According to PBE0-D3(BJ), gaseous SnCl4(PMe3) has a dipole moment of 8.48 D, a HOMO energy of -7.89 eV, a calculated HOMO-LUMO gap of 5.49 eV, a zero-point energy of 313.5 kJ/mol, a standard entropy at 298 K of 521 J/(mol K) and a harmonic wavenumber of the strongest infrared band of 975 cm-1. According to PBE0-D3(BJ), gaseous GaCl3(SMe2) has a dipole moment of 6.35 D, a HOMO energy of -8.48 eV, a calculated HOMO-LUMO gap of 7.48 eV, a zero-point energy of 214.6 kJ/mol, a standard entropy at 298 K of 453 J/(mol K) and a harmonic wavenumber of the strongest infrared band of 427 cm-1. At the scalar-relativistic r2SCAN level, an isolated Cd⁰–W⁰ atom pair (sign convention: + for a positive W end, state: lowest found) shows a dipole moment (1.5 Å apart) of 2.70 D, a dipole moment (1.6 Å apart) of 2.36 D, a dipole moment (1.8 Å apart) of 0.20 D, a dipole moment (2 Å apart) of 0.42 D, a dipole moment (2.2 Å apart) of 0.47 D and a dipole moment (2.4 Å apart) of 0.41 D. At the ωB97M-V without VV10//ωB97X-D3(BJ) level, gaseous Ru(PhEt) (name: (ethylbenzene)ruthenium) shows a dipole moment of 0.56 D. At the PBE0-D3(BJ) level, gaseous Al(tBu)3 shows a dipole moment of 0.14 D, a HOMO energy of -6.40 eV, a calculated HOMO-LUMO gap of 5.63 eV, a zero-point energy of 951.7 kJ/mol, a standard entropy at 298 K of 565 J/(mol K) and a harmonic wavenumber of the strongest infrared band of 2991 cm-1. According to scalar-relativistic r2SCAN, an isolated As⁰–Ta⁰ atom pair (sign convention: + for a positive Ta end, state: lowest found) has a dipole moment (0.35 Å apart) of -2.22 D, a dipole moment (0.4 Å apart) of -1.47 D, a dipole moment (0.45 Å apart) of -0.65 D, a dipole moment (0.5 Å apart) of 1.33 D, a dipole moment (0.6 Å apart) of 5.19 D and a dipole moment (0.7 Å apart) of 3.86 D. According to PBE0-D3(BJ), gaseous Mn(Me-amd)2 (Me-amd: N,N'-dimethylacetamidinato) has a dipole moment of 0.01 D, a HOMO energy of -5.26 eV, a calculated HOMO-LUMO gap of 4.85 eV, a zero-point energy of 685.8 kJ/mol, a standard entropy at 298 K of 592 J/(mol K) and a harmonic wavenumber of the strongest infrared band of 1589 cm-1. According to rev-vdW-DF2, gaseous B3N3H12 (SMILES [BH2-]1[NH2+][BH2-][NH2+][BH2-][NH2+]1) (from the crystal with space group Pbcm, 4 formula units per primitive cell) has a dipole moment of 3.70 D, a lowest harmonic wavenumber of 164 cm-1 and a mean B-N bond length of 1.592 Å. According to scalar-relativistic r2SCAN, an isolated pair of neutral Ga and Cs atoms (lowest electronic state found, positive if the Cs end is positive) has a dipole moment (0.3 Å apart) of 0.34 D, a dipole moment (0.35 Å apart) of 0.42 D, a dipole moment (0.4 Å apart) of 0.36 D, a dipole moment (0.45 Å apart) of -0.29 D, a dipole moment (0.5 Å apart) of -1.94 D and a dipole moment (0.6 Å apart) of 1.98 D. At the scalar-relativistic r2SCAN level, an isolated Mo⁰–Pt⁰ atom pair (sign convention: + for a positive Pt end, state: lowest found) shows a dipole moment (1.4 Å apart) of 0.67 D, a dipole moment (1.5 Å apart) of 0.58 D, a dipole moment (1.6 Å apart) of 0.44 D, a dipole moment (1.8 Å apart) of -0.96 D, a dipole moment (2 Å apart) of -1.73 D and a dipole moment (2.2 Å apart) of -2.62 D. According to scalar-relativistic r2SCAN, an isolated pair of neutral Ga and Sb atoms (lowest electronic state found, positive if the Sb end is positive) has a dipole moment (1.3 Å apart) of -0.40 D, a dipole moment (1.4 Å apart) of -0.62 D, a dipole moment (1.5 Å apart) of -0.83 D, a dipole moment (1.6 Å apart) of -1.03 D, a dipole moment (1.8 Å apart) of -1.38 D and a dipole moment (2 Å apart) of -1.67 D. At the scalar-relativistic r2SCAN level, an isolated Xe⁰–Pt⁰ atom pair (sign convention: + for a positive Pt end, state: lowest found) shows a dipole moment (0.4 Å apart) of -3.66 D, a dipole moment (0.45 Å apart) of -4.55 D, a dipole moment (0.5 Å apart) of -1.63 D, a dipole moment (0.6 Å apart) of -1.99 D, a dipole moment (0.7 Å apart) of -2.59 D and a dipole moment (0.8 Å apart) of 0.52 D. According to PBE0-D3(BJ), gaseous Hf(CH3)2Cp2 has a dipole moment of 1.90 D, a HOMO energy of -6.86 eV, a calculated HOMO-LUMO gap of 6.06 eV, a zero-point energy of 627.8 kJ/mol and a standard entropy at 298 K of 491 J/(mol K). According to scalar-relativistic r2SCAN, an isolated Sr⁰–Y⁰ atom pair (sign convention: + for a positive Y end, state: lowest found) has a dipole moment (0.3 Å apart) of -0.39 D, a dipole moment (0.35 Å apart) of -0.22 D, a dipole moment (0.4 Å apart) of -0.26 D, a dipole moment (0.45 Å apart) of -0.39 D, a dipole moment (0.5 Å apart) of -0.23 D and a dipole moment (0.6 Å apart) of -0.30 D. At the scalar-relativistic r2SCAN level, an isolated Sr⁰–Ir⁰ atom pair (sign convention: + for a positive Ir end, state: lowest found) shows a dipole moment (1.4 Å apart) of -4.55 D, a dipole moment (1.5 Å apart) of -4.96 D, a dipole moment (1.6 Å apart) of -5.31 D, a dipole moment (1.8 Å apart) of -5.92 D, a dipole moment (2 Å apart) of -6.63 D and a dipole moment (2.2 Å apart) of -6.59 D. According to scalar-relativistic r2SCAN, an isolated Ca⁰–Se⁰ atom pair (sign convention: + for a positive Se end, state: lowest found) has a dipole moment (0.25 Å apart) of -1.58 D, a dipole moment (0.3 Å apart) of -2.60 D, a dipole moment (0.35 Å apart) of -3.09 D, a dipole moment (0.4 Å apart) of -3.90 D, a dipole moment (0.45 Å apart) of -1.63 D and a dipole moment (0.5 Å apart) of -2.40 D. At the scalar-relativistic r2SCAN level, an isolated pair of neutral Ti and Ba atoms (lowest electronic state found, positive if the Ba end is positive) shows a dipole moment (0.7 Å apart) of -3.31 D, a dipole moment (0.8 Å apart) of -0.50 D, a dipole moment (0.9 Å apart) of 1.78 D, a dipole moment (1 Å apart) of 2.07 D, a dipole moment (1.1 Å apart) of 2.36 D and a dipole moment (1.2 Å apart) of 0.55 D. According to ωB97M-V without VV10//ωB97X-D3(BJ), gaseous C2Cl4 (name: tetrachloroethylene) has a dipole moment of 0.00 D and a mean static electronic polarizability of 12.4 Å³. According to rev-vdW-DF2, gaseous W(C2HF2N)(CO)5 (C2HF2N has SMILES [C-]#[N+]C(F)F) (from the crystal with space group P-1, 2 formula units per primitive cell, hypothetical packing copied from the Cr analogue) has a dipole moment of 2.05 D and a mean W-C bond length of 2.055 Å. At the scalar-relativistic r2SCAN level, an isolated Br⁰–Re⁰ atom pair (sign convention: + for a positive Re end, state: lowest found) shows a dipole moment (1.4 Å apart) of -0.66 D, a dipole moment (1.5 Å apart) of -0.19 D, a dipole moment (1.6 Å apart) of 0.41 D, a dipole moment (1.8 Å apart) of 0.65 D, a dipole moment (2 Å apart) of 1.04 D and a dipole moment (2.2 Å apart) of 1.59 D. At the ωB97X-D3(BJ) level, gaseous Ru(OC6H5)(dmpd) (dmpd: 2,4-dimethylpentadienyl) shows a dipole moment of 3.59 D. At the PBE0-D3(BJ) level, gaseous Ti(NMe2)3(SH) shows a dipole moment of 3.20 D, a HOMO energy of -6.23 eV, a calculated HOMO-LUMO gap of 5.40 eV, a zero-point energy of 667.4 kJ/mol, a standard entropy at 298 K of 566 J/(mol K) and a harmonic wavenumber of the strongest infrared band of 2979 cm-1. At the ωB97X-D3(BJ) level, gaseous MoH(O)(SiH3O)F2 shows a dipole moment of 3.13 D. At the ωB97M-V without VV10//ωB97X-D3(BJ) level, gaseous PMe3 (name: trimethylphosphine) shows a dipole moment of 1.19 D.